Th2Ni17 [P63/mmc] / r2SCAN meta-GGA / mean Bader basin volume V_Bader of Th: 19.5 Å^3 / mean Bader basin volume V_Bader of Ni: 11.7 Å^3
Au2 Mg4 Rh1 [R3̄m, #166] / r2SCAN meta-GGA / mean Bader basin volume V_Bader of Mg: 6.3 Å^3 / mean Bader basin volume V_Bader of Rh: 25.6 Å^3 / mean Bader basin volume V_Bader of Au: 38.4 Å^3
Cu2 Na2 S4 U1 [C2/m, #12] / r2SCAN meta-GGA / mean Bader basin volume V_Bader of Na: 9.9 Å^3 / mean Bader basin volume V_Bader of Cu: 12.9 Å^3 / mean Bader basin volume V_Bader of U: 19.0 Å^3 / mean Bader basin volume V_Bader of S: 28.9 Å^3
Cl12 Cu5 Mo1 [C2/m, #12] / r2SCAN+U+rVV10 / mean Bader basin volume V_Bader of Cu: 11.1 Å^3 / mean Bader basin volume V_Bader of Mo: 13.6 Å^3 / mean Bader basin volume V_Bader of Cl: 26.0 Å^3
Ir1 Si1 Yb1 [Pnma, #62] / r2SCAN meta-GGA / mean Bader basin volume V_Bader of Yb: 14.4 Å^3 / mean Bader basin volume V_Bader of Ir: 23.7 Å^3 / mean Bader basin volume V_Bader of Si: 14.2 Å^3
Mg1 Mn1 Zr2 [P4/mmm, #123] / r2SCAN meta-GGA / mean Bader basin volume V_Bader of Mg: 10.1 Å^3 / mean Bader basin volume V_Bader of Zr: 26.7 Å^3 / mean Bader basin volume V_Bader of Mn: 20.2 Å^3
Mg1 Y1 Zn2 [Fm3̄m, #225] / r2SCAN meta-GGA / mean Bader basin volume V_Bader of Y: 16.6 Å^3 / mean Bader basin volume V_Bader of Mg: 6.8 Å^3 / mean Bader basin volume V_Bader of Zn: 27.4 Å^3
Co6 Ga5 Ge1 [Cmmm, #65] / r2SCAN meta-GGA / mean Bader basin volume V_Bader of Co: 11.7 Å^3 / mean Bader basin volume V_Bader of Ga: 11.4 Å^3 / mean Bader basin volume V_Bader of Ge: 12.8 Å^3